Sc12Fe6Ga (Im-3); r²SCAN; magnetic moment at the Sc site: -0.18 μ_B; magnetic moment at the Fe site: 2.08 μ_B; magnetic moment at the Ga site: 0.03 μ_B
La4IrZn (F-43m); r²SCAN (remark: metallic, and in good metals electrons carry most of the heat); ratio of bulk modulus to shear modulus: 2.73; longitudinal speed of sound: 3.13 km/s; transverse elastic wave velocity vt: 1.55 km/s; mean sound speed: 1.74 km/s; Debye temperature: 168 K; minimum lattice thermal conductivity: 0.36 W m-1 K-1
ScSe (scandium monoselenide) (P6_3/mmc); r²SCAN; K0: 87 GPa
Ti3RhN (Pm-3m); r²SCAN; Ti 3d partial density of states at the Fermi level per eV per Ti atom: 0.71; Rh 4d partial density of states at the Fermi level per eV per Rh atom: 0.59; N 2p partial density of states at the Fermi level per eV per N atom: 0.025
Ti4W2Ga3C3 (C2/c); r²SCAN; Ti 3d electron count per atom (filled states): 2.9; occupied Ti 3d band centre relative to EF: -2.75 eV; W 5d electron count per atom (filled states): 4.9; occupied W 5d band centre relative to EF: -3.70 eV; Ga 4s electron count per atom (filled states): 1.2; occupied Ga 4s band centre relative to EF: -6.55 eV
ZnVO(AsO4) (Pnma); r²SCAN; electron effective mass mn* (density of states): 17 m_0; 300 K effective density of conduction-band states NC: 1.8e+21 cm⁻³; energy difference from the first conduction band to the next with the same spin: 0.00 eV; valence-band hole effective mass: 5.0 m_0; effective hole mass for density of states calculations: 11 m_0; effective density of states in the valence band at 300 K: 9.6e+20 cm⁻³
Tl3Nd2NpS6 (C2/m); r2SCAN+rVV10; effective mass of electrons: 1.00 m_0
Y3MgPd2CuAl2 (Amm2); r²SCAN; spectral width of the hyperbolic regime: 0.00 eV; ⟨ε2^inter⟩ (800–2500 nm): 35
K3Sc3HfS8 (R-3m); HSE; calculated Eg (direct): 2.55 eV; bandgap calculated with spin–orbit coupling (SOC): 2.50 eV; calculated smallest same-k valence-to-conduction gap with SOC: 2.50 eV
ScNi4Bi (F-43m); r²SCAN; Sc 3d electron count per atom (filled states): 2.0; occupied Sc 3d band centre relative to EF: -2.55 eV; Ni 3d electron count per atom (filled states): 8.9; occupied Ni 3d band centre relative to EF: -1.83 eV; Bi 6s electron count per atom (filled states): 1.7; occupied Bi 6s band centre relative to EF: -11.94 eV
Ac2ONBr (I-4m2); r2SCAN+rVV10 shifted to the HSE06 gap; calculated absorption threshold measured from the band-gap energy: 0.91 eV; direct absorption onset at α = 10 μm⁻¹: 3.88 eV; coefficient of direct absorption for 589 nm light: 0.00 per μm; theoretical maximum power conversion efficiency of a 0.5 μm thick solar cell from direct absorption: 5.5 %
Sr6TiO8 (Fm-3m); r2SCAN shifted to the HSE06 gap; direct absorption onset at α = 10 μm⁻¹: 4.93 eV; coefficient of direct absorption for 589 nm light: 0.00 per μm; theoretical maximum power conversion efficiency of a 0.5 μm thick solar cell from direct absorption: 0.0 %
Ra2CrF6 (Cmce); r2SCAN+U; Cr 3d electron count per atom (filled states): 4.3; Cr 3d-band center vs. VBM (occupied states): -1.81 eV; F 2p electron count per atom (filled states): 5.8; F 2p-band center vs. VBM (occupied states): -5.53 eV
PmBiO4 (C2/c); r2SCAN shifted to the HSE06 gap; refractive index n for 589 nm light polarised nearly normal to the b–c plane: 2.33; refractive index along the b axis at 589 nm: 2.33; 589 nm refractive index for polarization 3° off the c-axis: 2.42
Mg2CdPuO6 (R3); r2SCAN+U; magnetic moment at the Pu site: 2.20 μ_B
Sr2YAlTe5 (Cmc2_1); r2SCAN+rVV10; slope of Eg versus pressure: -104 meV/GPa; calculated volume deformation potential of the band gap aV: 3.63 eV; calculated direct band gap deformation potential ∂Eg,dir/∂ln V: 3.22 eV; bulk modulus: 34.8 GPa
ZnIn4Ga (I422); r²SCAN; reflectance at 450 nm: 89 %; reflectance at 550 nm: 89 %; reflectance at 633 nm: 89 %; reflectance at 650 nm: 89 %
Ba2NiPdIn4 (Amm2); r²SCAN; absorptive part of the interband relative permittivity at 3 eV: 11; absorptive part of the interband relative permittivity at 5 eV: 5.1
SiSeS (C2/m); r2SCAN+rVV10 shifted to the HSE06 gap; 589 nm refractive index along an indicatrix axis inclined at 19° to a: 2.09; 589 nm refractive index for polarization 49° off the c-axis: 2.25; refractive index along the b axis at 589 nm: 2.41
SrIr2GeSi (I4mm); r²SCAN; CIE 1976 lightness: 70; CIELAB a* (+ red, − green): -1; colour coordinate b*: 6; CIELAB chroma C*: 6
C10H16O4 (P-1); r2SCAN+rVV10 shifted to the HSE06 gap; long-wavelength refractive index: 1.62; ion-clamped dielectric constant: 2.61; real part of the complex refractive index at 589 nm: 1.63; static electronic birefringence: 0.021; refractive-index anisotropy at 589 nm: 0.022; Abbe value: 77
Zr4CoPt (P4/mcc); r²SCAN (remark: metallic, and in good metals electrons carry most of the heat); ratio of bulk modulus to shear modulus: 3.52; longitudinal speed of sound: 4.22 km/s; transverse elastic wave velocity vt: 1.92 km/s; mean sound speed: 2.16 km/s; Debye temperature: 240 K; minimum lattice thermal conductivity: 0.62 W m-1 K-1
Co2Rh5Pt2 (C2/m); r²SCAN; N(EF) with SOC: 1.04 per eV per atom; binding energy per atom relative to free atoms (SOC included): 5.12 eV per atom
Ti3PtO (Cmcm); r²SCAN; electronic density of states at the Fermi level N(EF): 0.70 per eV per atom